When an O atom (of a hydroxyl; neighbours Zn at 2.07 Å (which has 5 O), In at 2.30 Å (5 O); H at 0.971 Å; 0.97 Å from the defect) at interstitial H (charge -1; as a hydroxyl; nearest metals Zn at 2.4 Å, Ga at 2.4 Å, Zn at 2.5 Å, In at 2.7 Å and In at 2.8 Å) in amorphous form of InGaZnO4 is calculated with LAK on r2SCAN geometries (remark: such values missed their lab check; a learned potential made the glass; metals trap two of the electrons, and in HSE06 such forms are almost never as stable as charge +1), the ¹⁷O NMR quadrupolar coupling parameter C_Q is -6.34 MHz and the quadrupolar asymmetry parameter η_Q is 0.47.